Calculated properties

LAK + Boltzmann transport with a constant relaxation time gives YMg2Cu9 in P63/mmc (r2SCAN structure) (remark: the same calculation in r2SCAN missed its lab check on Hall coefficients for a constant mean free path; so anisotropic that a polycrystal's value can lie far from the mean) an ordinary weak-field Hall coefficient at 295 K (negative if electron-like) (field along a) of 2.58 ×10⁻¹⁰ m³/C, an ordinary weak-field Hall coefficient at 295 K (negative if electron-like) (field along c) of -2.47 ×10⁻¹⁰ m³/C and an ordinary weak-field Hall coefficient at 295 K (negative if electron-like) (averaged over directions) of 0.896 ×10⁻¹⁰ m³/C. PBEsol + Boltzmann transport with a constant relaxation time predicts that Nb7B4C4 in Immm (r²SCAN geometry, a < b < c setting) (remark: the same calculation in r2SCAN missed its lab check on Hall coefficients for a constant mean free path; so anisotropic that a polycrystal's value can lie far from the mean) has an ordinary weak-field Hall coefficient at 295 K (negative if electron-like) (field along a) of -6.17 ×10⁻¹⁰ m³/C, an ordinary weak-field Hall coefficient at 295 K (negative if electron-like) (field along b) of -6.33 ×10⁻¹⁰ m³/C, an ordinary weak-field Hall coefficient at 295 K (negative if electron-like) (field along c) of -4.27 ×10⁻¹⁰ m³/C and an ordinary weak-field Hall coefficient at 295 K (negative if electron-like) (averaged over directions) of -5.59 ×10⁻¹⁰ m³/C.